First-principles data

amorphous HfO<sub>2</sub> surface with an OH density of 6.7 nm⁻², tetrakis(dimethylamido)hafnium adsorbed on a full inhibitor layer of FC6H4NH2 (bound by FC6H4NH2 + OH* → C6H5NF* + H2O; 3.3 per nm²), less one molecule per cell,, surface cell area 1.19 nm², p = 10 Pa | transition-state theory on HSE06-D3(BJ)//r2SCAN+rVV10 (remark: not checked against measurements; one patch of a glass that a learned potential made; with estimated vibrations) | base-10 logarithm of the equilibrium fractional coverage of the intact adsorbate at 250 °C, without reactions -3.5
bare (110) face of molybdenum, reaction [C6H5N]H* + Si(NCO)4 → [C6H5N]Si(NCO)3* + HNCO at a full inhibitor layer of aniline (bound by aniline → C6H6N* + ½ H2; 2.6 per nm²), surface cell area 1.54 nm², p = 10 Pa | transition-state theory on rev-vdW-DF2//r2SCAN+rVV10 (remark: not checked against measurements; a higher saddle may lie on the way; no saddle was found; the products lie above the transition state; with estimated vibrations) | base-10 logarithm of the reactive sticking coefficient, 250 °C -13.8
bare (111) face of copper, reaction [C2H3O2]* + HfCp(OMe)3 → OMe* + [C2H3O2]Hf(C5H5)(OMe)2* (HfCp(OMe)3 = (cyclopentadienyl)trimethoxohafnium) at a full inhibitor layer of acetic acid (bound by AcOH → C2H3O2* + ½ H2; 6.7 per nm²), simulation cell cross-section 1.48 nm² | optB88-vdW//r2SCAN+rVV10 (remark: not checked against measurements; a higher saddle may lie on the way; a surface atom is drawn up, over an unknown barrier; from a constrained structure, not a true saddle) | ΔE‡ relative to the separated reactants 1.29 eV | activation energy from the adsorbed state 1.91 eV
Si(100)-(2×1), with one H on each dimer atom, carrying the product of MoOCl4 → MoOCl3* + Cl* (opening one of the surface's Si-Si bonds), H2 adsorbed, surface cell area 1.18 nm², p = 10 Pa | transition-state theory on optB88-vdW//r2SCAN+rVV10 (remark: not checked against measurements; the precursor's own reaction is doubtful) | base-10 logarithm of the equilibrium fractional coverage of the intact adsorbate at 250 °C, without reactions -7.6